{"compound": "2H-AlN", "system": "W atom occupying an Al lattice site (W_Al), charge +1, spin 1, about C3v symmetry, nucleus: W with 5 N at 1.97 to 2.72 Å, part of the defect and with the most spin", "method": "PBEsol on HSE06 geometries", "atomic spin population (Voronoi partitioning) [electrons]": 1.323}
{"compound": "monoclinic ZrO2", "space_group": "P21/c", "system": "Ca on Zr's site next to Cl on O's site, charge -2, spin 1/2, on the O site with 3 Zr at a mean 2.09 Å, about C1 symmetry, nucleus: Zr with 7 O at 2.07 to 2.29 Å, 3.11 Å from the atom with the most spin", "method": "HSE06", "remark": "hardly checked against measurements for such a metal; the orbital term is left out, and may be large; the isotropic part lacks core polarization", "axial hyperfine parameter b of ⁹¹Zr (defined by A∥ = a + 2b) [MHz]": -7.39}
{"compound": "gas-phase oxidative addition Ir(hfac)(CO)2 + HI -> IrH(hfac)I(CO)2 (hfac = hexafluoroacetylacetonate)", "system": "hfac: hexafluoroacetylacetonate", "method": "transition-state theory with Eckart tunneling on PBE0-D3(BJ)//ωB97X-D3(BJ)", "remark": "the same calculation in ωB97M-V missed its lab check on rates; may be far slower at low pressure", "log10 of the high-pressure-limit rate constant (cm³ molecule⁻¹ s⁻¹) at 100 °C": -16.8, "log10 of the high-pressure-limit rate constant (cm³ molecule⁻¹ s⁻¹) at 200 °C": -16.2, "log10 of the high-pressure-limit rate constant (cm³ molecule⁻¹ s⁻¹) at 300 °C": -15.7, "log10 of the high-pressure-limit rate constant (cm³ molecule⁻¹ s⁻¹) at 400 °C": -15.4}
{"compound": "monoclinic HfO2", "space_group": "P21/c", "system": "S on O's site next to Zr on Hf's site, charge -1, spin 1/2, on the O site with 3 Hf at a mean 2.08 Å, about C1 symmetry, nucleus: Hf with 6 O at 2.04 to 2.34 Å and 1 S at 2.37 Å, 4.47 Å from the atom with the most spin", "method": "PBEsol on HSE06 geometries", "atomic spin population (Voronoi partitioning) [electrons]": 0.003}
{"compound": "bare NiSi(010), in the setting Pnma, whose b is the shortest axis", "system": "I atom (bonded to Ti, and to Si of the surface) of intact adsorbed TiI4, coverage 0.89 per nm²", "method": "RPBE ΔSCF on r²SCAN+rVV10 geometries", "remark": "not checked against measurements; the thin slab distorts; the surface is metastable, as it has a lower form; partly dissociated, with a bond stretched by over 18%; at best metastable, as a reacted form is lower", "core-level I 3d5/2 binding-energy shift (relative to I bonded to Ti in gaseous titanium tetraiodide, after adding the adsorbate-free surface's work function) [eV]": -2.27}
{"compound": "ZnO (P63mc) with Ge on 2.78% of the Zn sites (1.2×10²¹ cm⁻³)", "system": "periodic array of neutral dopants, at the undoped r2SCAN lattice, site symmetry 3m, no spin-orbit coupling", "method": "HSE06 on r²SCAN geometries", "remark": "not checked against measurements; another form is close in energy, and other methods may prefer it", "ΔE_VBM (doped minus undoped, host cores aligned) [eV]": -0.038, "spectral weight PKm(k) of the valence band edge state [%]": 88, "atom-projected weight of Ge at the valence band edge EV [%]": 0.0, "doping-induced conduction band edge shift (aligned at the host cores) [eV]": -0.401, "spectral weight retained by the conduction band edge [%]": 95, "germanium character of the conduction band edge [%]": 4.1}
{"compound": "amorphous La2Si2O7", "system": "one H2O molecule, at one cell's bottleneck, in a ring of 2 La, 3 Si and 5 O atoms, centred 1.6 Å from the nearest atom of the undisturbed glass, closest contact H to O 1.39 Å, at the transition state", "method": "r²SCAN+rVV10", "remark": "a learned potential made the glass; bonds of the glass change; for the intact gas, which may also react with the glass; a lower path may be missing", "highest harmonic normal-mode frequency of the gas species with the glass network fixed [cm^-1]": 2670, "2nd highest harmonic frequency of the guest (host atoms fixed) [cm^-1]": 2520, "harmonic vibrational frequency of the guest's 3rd highest mode with the glass atoms frozen [cm^-1]": 1510, "4th highest harmonic frequency of the guest (host atoms fixed) [cm^-1]": 1060, "5th highest harmonic frequency of the guest (host atoms fixed) [cm^-1]": 930, "6th highest harmonic frequency of the guest (host atoms fixed) [cm^-1]": 910}
{"compound": "diamond (C)", "system": "H-As pair (H_i–As_C), overall spin moment 1 μB when the defect charge is +1, 0 μB when it is 0, metastable arrangement when it is 0", "method": "r²SCAN", "remark": "the pair isn't bound at some charges; such energies were too low in their lab check", "vertical emission energy for radiative electron capture at charge state +1 [eV]": 1.89, "vertical photoionization energy for electron emission from charge state 0 [eV]": 2.31, "photon energy of vertical emission on hole capture at charge 0, if radiative [eV]": 2.05, "vertical optical ionization energy, hole to the valence band, initial charge state +1 [eV]": 2.47}
{"compound": "InGaZnO4 (R3m) containing 1.4×10²¹ cm⁻³ of I_O defects (2.78% of O sites)", "system": "Ga, Zn in separate layers, ordered array of neutral dopants, site adjacent to 1 Ga and 3 Zn atoms, undoped-host r2SCAN cell, SOC off", "method": "r²SCAN", "remark": "not checked against measurements; the valence band edge is ill-defined", "⟨E⟩ of the I p level in the valence band w.r.t. the valence band top [eV]": -0.07, "bottom of the I p level in the valence band (above the valence band edge) [eV]": -0.18, "top of the I p level in the valence band above the valence band edge [eV]": 0.04, "filling fraction of the I p level lying in the VB [%]": 100, "share on I of the I p level in the valence band [%]": 28}
{"compound": "amorphous multicomponent oxide with In, Ga and Zn cations in a mole ratio of 1:3:6", "system": "O atom (bonded to 1 In, 1 Ga and 1 Zn; 1.97 Å from the defect) at interstitial H (charge +1; as a hydroxyl; nearest metals Zn at 2.4 Å, Zn at 2.4 Å, Zn at 2.6 Å, Ga at 2.8 Å and Zn at 2.8 Å)", "method": "r²SCAN", "remark": "not checked against measurements; a learned potential made the glass; includes a lasting rearrangement of the glass; without the cell's charged background, about 0.2 eV higher per unit of positive charge; with the core hole its sign may differ", "O 1s binding energy shift in the initial-state approximation, relative to the O mean in the pristine film [eV]": 0.08, "O 1s BE shift (initial state only, same atom, defective minus pristine) [eV]": 0.27}
{"compound": "α-Al2O3", "system": "F-Cl pair (F_O–Cl_O), charge -2, atom: Cl with 4 Al at 2.19 to 2.48 Å, 1 F at 2.34 Å and 5 O at 2.69 to 2.71 Å, part of the defect", "method": "r²SCAN", "remark": "leaves out electrons in basins with no nucleus", "ground-state Bader charge of Cl [e]": -0.92}
{"compound": "an extra Ni atom in amorphous TiO2", "system": "charge +2, mean over cells", "method": "r²SCAN+rVV10 on r²SCAN geometries", "remark": "not checked against measurements; a learned potential made the glass; a lower path may be missing; an electronic state is unsure", "energy barrier to migrate 10 Å from the most stable site [eV]": 2.24}
{"compound": "polar o-Hf0.75Zr0.25O2 with 12.5% of the cations replaced by Y and 3.12% of the O sites left vacant as compensation", "system": "relaxed lattice parameters and positions (zero stress), one Hf21Zr7Y4O62 SQS, no configurational averaging", "method": "r²SCAN", "a-axis lattice parameter [Å]": 5.268, "b [Å]": 5.079, "cell length c [Å]": 5.130}
{"compound": "wurtzite GaN", "space_group": "P63mc", "system": "Li-Al pair (Li_Ga–Al_Ga), charge -1, spin 1/2, about C1 symmetry, nucleus: Ga with 4 N at 1.93 to 1.96 Å, 1.94 Å from the atom with the most spin, the lower in isotropic coupling's size of 2 such", "method": "HSE06", "remark": "the isotropic part lacks core polarization", "A_iso(⁶⁹Ga) [MHz]": -93.2, "anisotropic part (A∥ − a_iso)/2 of the ⁶⁹Ga hyperfine interaction [MHz]": 0.37}
{"compound": "interstitial Si near the interface of HfO2/SiO2 on Si(001)", "system": "2.6 Å into the amorphous SiO2 from interface 1, the upper (001) face of Si against SiO2, bonded to 2 O at charge +2, bonded to 1 O + 2 Si at charge -2, Fermi level at the VBM of Si, against Si", "method": "HSE06", "remark": "one site in one model; its depth differs with its charge; not checked against measurements", "defect formation energy E_f for q = +2 [eV]": 3.03}
{"compound": "the reaction H2O2* → 2 OH* on Rh(111) precovered with 11.9 O per nm²", "system": "1.01 nm² cell", "method": "rev-vdW-DF2", "remark": "this method missed its lab check on clean surfaces' barriers", "reaction barrier measured from the adsorbed reactant [eV]": 0.43, "Ea of the reverse step, with the products adsorbed apart as the reference [eV]": 1.61}
{"compound": "alpha-quartz SiO2", "space_group": "P3221", "system": "Ga-As pair (Ga_Si–As_Si), charge -1, spin 1/2, about C1 symmetry, nucleus: O with 1 Si at 1.62 Å and 1 As at 1.88 Å, 1.88 Å from the atom with the most spin", "method": "r²SCAN on HSE06 geometries", "remark": "this charge is never the stable one", "atomic spin population (Voronoi partitioning) [electrons]": 0.250}
{"compound": "polar o-Hf0.5Zr0.5O2 with 3.12% of the cations replaced by Be and 1.56% of the O sites left vacant as compensation", "system": "(111) layer under equibiaxial strain of 0%, one Zr16Hf15BeO63 special quasi-random cell, domain-wall-free switching with interchange of spacer and polar sublayers", "method": "r²SCAN", "remark": "the same calculation in r2SCAN+rVV10 missed its lab check; real films switch at far lower fields", "Ec (intrinsic, max. path slope, forward) [MV/cm]": 11.4, "intrinsic switching field from the maximum slope of the energy path, backward [MV/cm]": 11.1}
{"compound": "amorphous ternary oxide containing indium and gallium in a mole ratio of 1 to 5", "system": "15 O atoms (those within 4 Å of the defect) at an O vacancy holding two H (charge 0; as two H on metals; the missing O was bonded to 3 Ga; nearest metals Ga at 1.9 Å, Ga at 2.0 Å, Ga at 2.1 Å, Ga at 3.7 Å and Ga at 3.9 Å)", "method": "r²SCAN", "remark": "not checked against measurements; a learned potential made the glass", "mean O 1s ΔBE (initial state, same atoms, defective minus defect-free) [eV]": 0.05}
{"compound": "cleavage of the ring–SiI3 bond in cyclo[CH(SiI3)CHCHCHCH]*, giving (Cp)* and SiI3*, on the (110) face of the tetragonal phase of MoSi2 terminated by Mo/Si", "method": "r²SCAN+rVV10//rev-vdW-DF2", "remark": "not checked against measurements", "surface reaction energy ΔE, each adsorbate in its own cell [eV]": -0.96}
{"compound": "thermal ALD of HfSi on HfSi(210) with Si termination (lattice axes b < c < a), Hf(N(CH3)2)4 then SiH4", "system": "doses: 10 Pa for 2 s then 100 Pa for 10 s, with 5 s purges", "method": "a mean-field microkinetic model on RPBE//rev-vdW-DF2 (worse than guessing on published processes)", "remark": "this model missed its lab check; growth from the precursor alone may be false; the model has no sink for the precursor's carbon, so any that stays limits growth; saturation is unsure, as dense layers rebuild the surface; no growth of HfSi; that may be false, as this functional puts deposition too far uphill", "net Hf gain per ALD cycle at a substrate temperature of 400 °C [atoms/nm²]": 0.00, "net Si gain per ALD cycle at a substrate temperature of 400 °C [atoms/nm²]": 0.00}
{"compound": "cubic Co", "space_group": "Fm-3m", "system": "tensile axis ∥ [100], all other σij = 0", "method": "PBEsol", "remark": "past the first instability in PBEsol", "d(Co–Co) (most elongated Co–Co bond, tensile strain ε = 15%) [Å]": 2.600, "d(Co–Co) (most elongated Co–Co bond, tensile strain ε = 17.5%) [Å]": 2.629, "d(Co–Co) (most elongated Co–Co bond, tensile strain ε = 20%) [Å]": 2.660, "d(Co–Co) (most elongated Co–Co bond, tensile strain ε = 22.5%) [Å]": 2.690, "d(Co–Co) (most elongated Co–Co bond, tensile strain ε = 25%) [Å]": 2.720, "d(Co–Co) (most elongated Co–Co bond, tensile strain ε = 27.5%) [Å]": 2.752}
{"compound": "thermally activated (plasma-free) ALD of Al3Sc on Al3Sc(111) exposing both Al and Sc, half-cycles in the order ScCl3, Al(CH3)3", "system": "doses: 10 Pa for 2 s then 100 Pa for 10 s, with 5 s purges", "method": "a mean-field microkinetic model on RPBE//rev-vdW-DF2 (worse than guessing on published processes)", "remark": "this model missed its lab check; saturation is unsure, as dense layers rebuild the surface; the cycles deposit an excess of the co-reactant's metal, with solid C favoured", "net Sc gain per ALD cycle at a substrate temperature of 400 °C [atoms/nm²]": 0.00}
{"compound": "interstitial B at the metastable form of the coincidence interface of RuAl(110) with O-terminated α-quartz SiO2(0001)", "system": "1.26 nm² of interface per solute atom, surface cell ratio 10:6, relative rotation 0°, residual SiO2 strain 1.1% / -1%", "method": "r²SCAN", "remark": "not checked against measurements; an idealized interface, with no sites tried inside the SiO2; the partner has distorted; the clean interface may be only metastable; it's nearly two separate defects in one place; may depend strongly on the coverage; may not be fully relaxed; the host has moments that may be an artifact; the interface was relaxed in a higher electronic state", "E_seg at the most stable site, relative to a bulk RuAl interstitial site (negative = bound) [eV]": -2.14}